Computed values

| compound | system | theory | remark | ratio of the out-of-plane polarization in the middle of the film to that of the bulk [%] |
|---|---|---|---|---|
| wurtzite Zn0.67Mg0.33O(0001) film sandwiched between Rh-terminated RhAl(001) electrodes under short-circuit conditions | t = 8 cation layers, ordered zigzag chains of minority cations, RhAl (CsCl type) strained to film, monodomain, abrupt interfaces | r2SCAN+rVV10 | not checked against measurements; the electrode is strained by up to 5.8% | 101 |
| t-PbTiO3(001) (space group P4mm) between VN(001) electrodes in short circuit | 16 cation planes thick, ending in TiO2 below and PbO above, rock-salt VN strained to fit the film, abrupt single-domain model, polarized toward the top interface | r2SCAN+rVV10 | not checked against measurements; the electrode is strained by up to 5.3%; carriers spilled into the film in r2SCAN+rVV10, so barriers and fields reflect a pinned band edge, not the interface | 98 |
| wurtzite Al0.67Sc0.33N(0001) film sandwiched between Ti-terminated TiN(111) electrodes under short-circuit conditions | 8 cation planes thick, ordered alloy with zigzag chains of the rarer cation, rock-salt TiN strained to fit the film, single domain, with Mg in place of all the outermost cations at its top interface, polarized away from the top interface | r2SCAN+rVV10 | not checked against measurements; the electrode is strained by up to 5.6% | 101 |
| MFM capacitor at V = 0 (film: Pca21 ZrO2 (001), both electrodes: Mo (110)) | 8 cation planes thick, bcc Mo strained to fit the film, abrupt single-domain model, polarization counted from cubic fluorite, with 1/2 O removed for each outermost cation at its top interface, polarized away from the top interface | r2SCAN+rVV10 | not checked against measurements | 100 |